According to DFT-r2SCAN, Cu₂SiS₃ (Fdd2) (remark: without LO-TO splitting) has a maximum zone-center phonon frequency (no LO-TO splitting) of 571 1/cm.

At the DFT-r2SCAN level, MnCo₄Al₅ (P4/mmm) (remark: without LO-TO splitting) shows a maximum zone-center phonon frequency (no LO-TO splitting) of 415 1/cm.

At the DFT-r2SCAN level, CaTi(PO₄)₂ (C2/c) (remark: without LO-TO splitting) shows a maximum zone-center phonon frequency (no LO-TO splitting) of 1204 1/cm.

At the DFT-r2SCAN level, LiIO3 (P63) (remark: without LO-TO splitting) shows a maximum zone-center phonon frequency (no LO-TO splitting) of 815 1/cm. As measured, it has a highest zone-centre phonon of 848 cm⁻¹ (single crystal, E1 polar mode, Raman).

According to DFT-r2SCAN, MgNbRuIn (F-43m) (remark: without LO-TO splitting) has a maximum zone-center phonon frequency (no LO-TO splitting) of 313 1/cm.

According to r²SCAN+U, SrCo₂SbF₈ (P-1) (remark: has imaginary modes; without LO-TO splitting) has a maximum zone-center phonon frequency (no LO-TO splitting) of 405 1/cm.

At the r²SCAN+U level, Y2CoTiO6 (P21/c) (remark: without LO-TO splitting) shows a maximum zone-center phonon frequency (no LO-TO splitting) of 692 1/cm.

At the DFT-r2SCAN level, Cu3Cr8SnS16 (R3m) (remark: without LO-TO splitting) shows a maximum zone-center phonon frequency (no LO-TO splitting) of 391 1/cm.

At the r²SCAN+rVV10 level, Cu2InGaTe4 (I-42m) (remark: without LO-TO splitting) shows a maximum zone-center phonon frequency (no LO-TO splitting) of 219 1/cm.

According to DFT-r2SCAN, AgSbTeO6 (P-31c) (remark: without LO-TO splitting) has a maximum zone-center phonon frequency (no LO-TO splitting) of 672 1/cm.

According to r²SCAN+U, Gd₅V₂O₁₂ (C2) (remark: without LO-TO splitting) has a maximum zone-center phonon frequency (no LO-TO splitting) of 756 1/cm.

At the r²SCAN+rVV10 level, SrCa₈Sb₆ (R-3) (remark: without LO-TO splitting) shows a maximum zone-center phonon frequency (no LO-TO splitting) of 215 1/cm.

According to DFT-r2SCAN, In₂TiO₅ (Cmcm) (remark: without LO-TO splitting) has a maximum zone-center phonon frequency (no LO-TO splitting) of 790 1/cm.

According to r²SCAN+rVV10, MnZrSe3 (P21/m) (remark: without LO-TO splitting) has a maximum zone-center phonon frequency (no LO-TO splitting) of 260 1/cm.

According to r²SCAN+rVV10, Rb₂CuCl₃ (Pnma) (remark: without LO-TO splitting) has a maximum zone-center phonon frequency (no LO-TO splitting) of 234 1/cm.

According to DFT-r2SCAN, MgZrO3 (R-3) (remark: without LO-TO splitting) has a maximum zone-center phonon frequency (no LO-TO splitting) of 662 1/cm.